DFT results

| compound | symmetry | system | functional | remark | result |
|---|---|---|---|---|---|
| tungsten | No. 229 | freestanding 0.67-nm-thick (110)-oriented thin film, 3 atomic layers thick, top surface covered by an ordered oxygen overlayer at 7 atoms nm⁻² | DFT-r2SCAN | - | density of states at the Fermi level (per atom of the conductor) 0.694 states/(eV atom) |
| tungsten carbide | No. 187 | sulfur atoms randomly occupying carbon lattice sites, c = 11.8/100 per lattice site, or 24% relative to C sites only | LDA on PBEsol geometries | - | density of states at the Fermi level 0.29 states/(eV atom) |
| NiSi2 | Fm-3m | randomly placed interstitial C atoms, 5.8 per 100 lattice sites | LDA on PBEsol geometries | many defects may have changed form on relaxing; not fully relaxed | density of states at the Fermi level 0.27 states/(eV atom) |
| IrAl | No. 221 | unsupported nanowire of diameter 1.17 nm with its axis along [100], made, wire stoichiometry Al12Ir12, 24 atoms in the 1D unit cell | PBEsol + non-self-consistent spin-orbit coupling on rescaled r²SCAN geometries | - | density of states at the Fermi level 0.400 states/(eV atom) |
| ruthenium aluminide | No. 221 | unsupported nanowire of diameter 0.44 nm with its axis along [111], made, wire stoichiometry Al3Ru3, 6 atoms in the 1D unit cell | RPBE on rescaled r²SCAN geometries | - | density of states at the Fermi level 0.660 states/(eV atom) |
| copper | No. 225 | unsupported nanowire of diameter 0.85 nm with its axis along [111], made, periodic cell containing 31 atoms | DFT-r2SCAN | - | density of states at the Fermi level 0.457 states/(eV atom) |
| scandium trialuminide | No. 221 | freestanding 0.61-nm-thick (100)-oriented thin film, 3 atomic layers, Al-terminated on both sides, ordered Cl adlayer of 6 atoms/nm² on the top surface | DFT-r2SCAN | - | density of states at the Fermi level (per atom of the conductor) 0.424 states/(eV atom) |
| molybdenum phosphide | No. 187 | freestanding 1.12-nm-thick (10-10)-oriented thin film, 8 atomic planes, different top and bottom terminations (top: P), ordered array of 9.7 Cl adatoms per nm² on the upper surface | DFT-r2SCAN | - | density of states at the Fermi level (per atom of the conductor) 0.538 states/(eV atom) |
| Co | P63/mmc | free-standing 1.19 nm thick (0001) film, 6 atomic layers | RPBE on rescaled PBEsol geometries | a lower magnetic state may have been missed | density of states at the Fermi level 0.892 states/(eV atom) |
| osmium monosilicide | No. 221 | atomic site-swapping disorder, degree of long-range order η = 0.75, 1 for perfect order, 0 for a random alloy | r²SCAN on PBEsol geometries | run without spin, though such a defect may be magnetic; the lattice partly rebuilt itself on relaxing | density of states at the Fermi level 0.23 states/(eV atom); energy above the perfect crystal 0.230 eV/atom |
| titanium nitride | No. 225 | carbon atoms randomly occupying nitrogen lattice sites, c = 12.0/100 per lattice site, or 24% relative to N sites only | LDA on PBEsol geometries | - | density of states at the Fermi level 0.37 states/(eV atom) |
| osmium | No. 194 | freestanding 0.65-nm-thick (0001)-oriented thin film, number of atomic layers N = 3 | PBEsol + non-self-consistent spin-orbit coupling on rescaled r²SCAN geometries | - | density of states at the Fermi level 0.830 states/(eV atom) |